crystal, symmetry, system, experiment, functional, remark, result
Ti4Cr2InGe, P-4m2, (001) surface, -, r²SCAN, -, surface energy per unit area 1.85 J/m2
cesium platinum arsenide (Cs2PtAs2), No. 63, -, -, r²SCAN, -, density 5.89 g/cc; ΔE vs. competing phases -24 meV per atom; cohesive energy Ec 3.21 eV per atom
MnFe6H, I4/mmm, -, -, r²SCAN, -, formation energy from the elements 0.03 eV per atom
beta-manganese dioxide, -, -, -, r²SCAN+U, -, shear modulus μ 118 GPa; modulus of elasticity 305 GPa
lanthanum copper oxide (LaCu3O6), No. 11, -, -, r²SCAN, -, net magnetic moment μ 0.00 μB/atom
L10 FeNi, P4/mmm, -, "FeNi (tetrataenite, P4/mmm): density 8.275 g/cm³ (calculated from cell)", r²SCAN, -, density 8.52 g/cc; ΔE vs. competing phases -8 meV per atom; cohesive energy Ec 4.76 eV per atom; density of states at the Fermi energy 0.61 per eV per atom
V2P, Amm2, -, -, r²SCAN, -, bulk modulus B0 218 GPa
Ba2MoN2, C2/m, -, -, r²SCAN, -, density 5.92 g/cc; ΔE vs. competing phases 177 meV per atom; cohesive energy Ec 4.55 eV per atom; density of states at the Fermi energy 0.26 per eV per atom
intermetallic Sc2MnNi2Ga, No. 164, (01-13) slab, -, r²SCAN, -, surface energy per unit area 1.76 J/m2
magnesium titanium oxide (Mg3Ti4O8), No. 71, -, -, r²SCAN+U, -, net magnetic moment μ 0.00 μB/atom
AgAs2P, No. 122, (101) slab, -, r²SCAN+rVV10, may be polar, surface energy per unit area 0.54 J/m2
Ti3Cr3GeSiSb, No. 174, -, -, r²SCAN, -, bulk modulus B0 120 GPa